Calculated properties

RPBE gives Cl2 on the bare copper (100) surface (coverage 0.99 per nm², reacted: split into 2 × Cl (on Cu), 1 Cl-Cl bond opened) (remark: the same calculation in r2SCAN+rVV10 missed its lab check) a reactive adsorption energy from the gas (negative if exothermic) of -3.57 eV.
r2SCAN molecular dynamics gives one impact of a neutral 25 eV Ne atom on Si(100)-(2×1), with one H on each dimer atom (incident along the normal, on a line that passes 1.92 Å from Si 1.2 Å below the top and 0.14 Å from Si 2.5 Å below the top, slab at 0 K, depths below the host's highest atom, negative above it) (remark: one trajectory, not a mean) an E_kin,proj(t = 0.8 fs) of 25.01 eV, an E_kin,proj(t = 5 fs) of 25.00 eV, an E_kin,proj(t = 9.2 fs) of 24.91 eV, an E_kin,proj(t = 13.5 fs) of 24.41 eV, an E_kin,proj(t = 17.8 fs) of 22.36 eV and an E_kin,proj(t = 22.4 fs) of 16.69 eV.
hybrid DFT (HSE06) gives the point defect O_i in β-gallia in C2/m (net spin 0 μB at charge 0 and 1 μB at charge -1, in a metastable form at charge 0) (remark: one charge is never the lowest (negative U); such values missed their lab check) a reorganization energy in charge state 0, from the optimized geometry of charge state -1 of 2.78 eV.
HSE06-D3(BJ)//r2SCAN+rVV10 with a ωB97M-V cluster correction gives the etch step (*O)2SiF2 + HCl(g) + NH3(g) → (*O)SiClF2 + *OH + NH3(g) (HCl breaking the Si-O back bond, with NH3 as the proton's relay) on α-quartz SiO2(0001) with 9.7 geminal silanols per nm² (1.44 nm² cell) (remark: r2SCAN+rVV10 missed its lab check on barriers; a higher saddle may lie on the way; the saddle covers only a later part of the step) a ΔE‡ measured from the separated reactants of 0.39 eV.